Calculated properties

formula & symmetry & system & method & calculated minimum direct band gap [eV] \\
\hline
CCl$_3$F & Pnma, no. 62 & under 6 GPa pressure & B1WC & 6.473 \\
CaTiPb2O6 & F-43m & on the lattice of SrTiPb2O6 & HSE & 3.407 \\
Ca$_4$NiSe$_6$ & R-3c, no. 167 & - & HSE & 0.549 \\
PbMg$_4$S$_3$Se$_2$ & Imm2, no. 44 & - & HSE & 2.511 \\